r²SCAN+rVV10 gives Si(110) with top-site H termination (one H per top Si atom) and 9.6 I per nm² substituted for H (1.25 nm² supercell) (remark: a rebuilt layer, which a real surface needn't reach; from a provisional projection) an I-Si ICOHP (avg.), added I attached to 1 Si of -5.35 eV and an average I–Si ICOBI of added I atoms coordinated to 1 Si of 0.93.